DFT results

BaY2O4 [Cmcm], La substituting for Ba, 1 in 4; HSE06; computed widest DOS gap near the Fermi level E_F: 4.001 eV; computed highest occupied to lowest unoccupied eigenvalue gap: 0.000 eV
AuAsO3 [C2/m, no. 12], neutral Au on the As site (Au_As), periodic cell with 30 atoms; HSE06; computed widest DOS gap near the Fermi level E_F: 0.526 eV; computed highest occupied to lowest unoccupied eigenvalue gap: 0.526 eV
LaCuOTe [P4/nmm, no. 129], As substituting for Te (As_Te), substituted fraction x = 1/8; r²SCAN; computed widest DOS gap near the Fermi level E_F: 1.381 eV; computed highest occupied to lowest unoccupied eigenvalue gap: 0.000 eV; vs experimental value: undoped LaCuOTe (ZrCuSiAs type, P4/nmm): band gap = 2.3 eV
BaMg2SbBi [P3m1, no. 156], Te substituting for Sb (Te_Sb), substituted fraction x = 1/9; vdW-DF-cx; computed widest DOS gap near the Fermi level E_F: 1.024 eV; computed highest occupied to lowest unoccupied eigenvalue gap: 0.000 eV